Within DFT-PBEsol, intermetallic Fe$_2$Pd$_8$Ru [C2/m, no. 12] is found to have a volume of 14.0 Å³/atom. Within r2SCAN+SOC, intermetallic W$_3$Ru$_3$AgAl [Pmm2, no. 25] is found to have a volume of 15.0 Å³/atom. Within PET-OMat-S (machine-learned potential), LaRuOsSi$_2$ (lanthanum ruthenium osmium silicide) [I-4m2, no. 119] is found to have a bulk modulus of 125 GPa. Within MACE-MPA-0 (machine-learned potential), intermetallic ScHfIrCo [F-43m, no. 216] is found to have a longitudinal speed of sound in a polycrystal of 4.463 km/s, a transverse speed of sound in a polycrystal of 2.219 km/s and an elastic Debye temperature of 291.3 K. Within r2SCAN+rVV10, Ni$_5$SnP (nickel tin phosphide) [P4/mmm, no. 123] is found to have a density of states within about 0.2 eV of the Fermi level of 0.564 states/eV per atom. HfGe$_2$SiO$_8$ [Immm, no. 71] was studied in DFT-r2SCAN, where its volume equals 9.8 Å³/atom. Within r2SCAN-L, CdHgZn3Se5 [R3m] (remark: doubtful: it includes the strain energy of another functional's geometry) is found to have a formation energy of -0.62 eV/atom. Within vdW-DF, Tl$_4$Se$_5$Te [I4/m, no. 87] (at 1 GPa) is found to have a computed band gap of 0.00 eV. Within DFT-r2SCAN, HfCo6Ge6 [P6/mmm] (-1.6% biaxial strain in the (10-10) plane) is found to have a lattice constant c of 7.557 Å, a density of 9.844 g/cm³, a mean distance to the nearest neighbour of 2.395 Å, a shortest distance from Co to its first shell of neighbours of 2.369 Å, a longest distance from Co to its first shell of neighbours of 2.605 Å and a strain normal to the (10-10) plane of 1.095 %. intermetallic Ti$_5$Ta$_4$Co [P4/mmm, no. 123] was studied in PET-OMat-S (machine-learned potential), where its formation energy equals 0.01 eV/atom. Bi$_3$RuTi$_2$O$_9$ (bismuth ruthenium titanium oxide) [P-3m1, no. 164] was studied in DFT-r2SCAN, where its density of states within about 0.4 eV of the Fermi level equals 0.249 states/eV per atom. intermetallic Ag$_5$Al$_2$ [I4/mmm, no. 139] (at 2.5 GPa) was studied in optB88-vdW, where its computed band gap equals 0.00 eV. Within TASK, AuTlI$_4$ (gold thallium iodide) [C2/m, no. 12] (at 2 GPa) is found to have a computed band gap of 0.54 eV. Lu$_4$BiSbS$_4$ [P4/mmm, no. 123] was studied in DFT-PBEsol, where its volume equals 24.7 Å³/atom. Pb$_5$ZnSe$_6$ (lead zinc selenide) [C2/m, no. 12] (+1% uniaxial strain along [001]) was studied in DFT-PBEsol (remark: doubtful), where its hole mass (harmonic mean over directions) equals 0.233 m_e. Within PBEsol+SOC, intermetallic Na$_6$CdSn$_2$ [C2/m, no. 12] is found to have a computed band gap of 0.00 eV.